According to MACE-MPA-0 (machine-learned potential), GeCu2O4 (C2/c) (-0.5% isotropic strain within the (110) plane) (remark: doubtful: it relaxed to a cell whose proportions differ from the given one's by over 8%) has an energy relative to the unstrained cell of 0.208 meV/atom and a mean in-plane stress, positive in tension of -0.553 GPa.
At the r²SCAN level, CuNi5Sb2 (I4/mmm) shows a formation energy of -0.06 eV/atom.